SiO₂/4H-SiC (polar faces), C atom (bonded to 1 F at 1.42 Å and 3 Si at 1.87 to 1.89 Å; bonded to the added F; 0.9 Å into the 4H-SiC from the interface at the C face (000-1) of 4H-SiC) at a C dangling bond (backed by three Si) with added F (charge 0; 0.2 Å into the 4H-SiC from the interface at the C face (000-1) of 4H-SiC) in a stack | DFT-HSE06 (remark: one small model of the interface) | q_C (IAO, ground state): -0.51 e
Ge–Ge bond cleavage in GeH(OH)₂-GeH₃ (Ge cluster model) by H2O, assisted by H₃PO₄, in aqueous solution, 1 M etchant, +3 explicit H2O, direct reaction, no adduct formed | LC-ωPBE-D3(BJ)/SMD//B3LYP-D4 (remark: this method missed its lab check; ωB97M-V's barriers for Ge and SiGe are far above those from measured etch rates) | ΔG‡(25 °C, largest rise from reactants or any earlier minimum): 164.4 kJ mol⁻¹ | per-bond log10 TST rate (rate in s⁻¹) for 1 M etchant at T = 25 °C: -16.0
hexagonal gallium nitride, manganese–zinc defect pair (Mn_Ga–Zn_Ga), charge 0, spin 3/2, about Cs symmetry, nucleus: Ga with 4 N at 1.91 to 2.00 Å, 3.2 Å from the atom with the most spin, mean of 2 alike | r²SCAN on HSE06 geometries (remark: the isotropic part lacks core polarization; in a test radical the isotropic part was over 25% off the all-electron value) | isotropic hyperfine parameter a(⁶⁹Ga): 28.9 MHz | b(⁶⁹Ga) (axial hf term, A∥ = a + 2b): 1.69 MHz
amorphous ternary oxide containing gallium and zinc in a mole ratio of 5 to 1, Ga atom (neighbours O at 1.82, 1.86 and 1.87 Å; nearest metal Ga at 3.13 Å; 1.76 Å from the defect) with the most spin in its sphere at an O vacancy with one H 2.3 Å away (charge 0; as H on metal; the missing O was bonded to 3 Ga; the metals nearest to the vacant site are Ga at 1.8 Å, Ga at 2.0 Å, Ga at 2.2 Å, Ga at 3.1 Å and Zn at 3.4 Å) | HSE06 on r²SCAN geometries (remark: a learned potential made the glass; this form is never the stable one in HSE06) | s contribution to the local spin moment in the PAW sphere: 0.104 electrons | atomic p spin population (PAW sphere): 0.122 electrons | spin-up minus spin-down d occupation in the atom's PAW sphere: 0.008 electrons
wurtzite aluminum nitride (space group P6₃mc), carbon–zirconium defect pair (C_N–Zr_Al), charge -1, spin 1/2, about Cs symmetry, nucleus: Zr with 4 N at 2.09 to 2.78 Å and 1 C at 2.14 Å, part of the defect and with the most spin | DD-PBE0 on HSE06 geometries (remark: hardly checked against measurements for such a metal; the orbital term is left out, and may be large; the isotropic part lacks core polarization) | ⁹¹Zr dipolar hyperfine term T (A∥ = a_iso + 2T): -13.0 MHz
a-InGaZnO (In:Ga:Zn = 1:2:1), O atom (bonded to 2 Ga and 2 Zn; 3.94 Å from the defect) at interstitial H (charge -1; as H on metal; nearest metals Ga at 1.6 Å, Zn at 2.1 Å, In at 2.8 Å, Zn at 3.0 Å and Zn at 3.2 Å) | DFT-r2SCAN (remark: such values missed their lab check; a learned potential made the glass; usually not the lowest form at this charge) | oxygen-17 quadrupolar coupling C_Q: 1.60 MHz | EFG tensor asymmetry: 0.81
alpha-cristobalite SiO₂ (101) surface carrying 4.9 × 10¹⁴ single silanols/cm², band of the bend of OH bonded to Hf and Si (one mode per cell) at the reacting site after the step Ga-O-H* + HfCl4 → Ga-O-HfCl3* + HCl (earlier: GaMe3 binds at O-H and loses Me as CH4, then H2O replaces the grafted group's Me with OH, releasing CH4 (twice)), cell area 1.6 nm² | DFT-PBEsol (remark: not checked against measurements; another conformer than in r2SCAN+rVV10; the product may have lower forms; rough, from few k-points) | in-plane IR intensity per cell (x + y): 210 km/mol
a-InGaZnO (In:Ga:Zn = 2:1:3), H atom (neighbours Zn at 1.66 Å (which has 3 O), Zn at 1.78 Å (4 O), Zn at 1.86 Å (4 O); nearest O at 2.61 and 2.64 Å) at interstitial H (charge -1; as H on metal; nearest metals Zn at 1.7 Å, Zn at 1.8 Å, Zn at 1.9 Å, Ga at 3.5 Å and In at 3.5 Å) | HSE06 on r²SCAN geometries (remark: such values missed their lab check, which had only other elements; a learned potential made the glass; usually not the lowest form at this charge; includes a lasting rearrangement of the glass) | quadrupolar coupling C_Q(²H): -0.050 MHz | EFG tensor asymmetry: 0.83